compound & case & functional & remark & share of the named motion in the band [%] \\
\hline
hydroxylated (101) face of α-cristobalite SiO$_2$ with 4.9 OH nm⁻² present as single silanols & band of the rock of CH3 bonded to C (the lower in wavenumber of 2 such; one mode per cell) at the reacting site after the step O-H* + Hf(MeCp)2Me(OMe) → O-Hf(MeCp)Me(OMe)* + MeCpH, cell area 1.6 nm² & r2SCAN+rVV10 & the product may have lower forms & 66 \\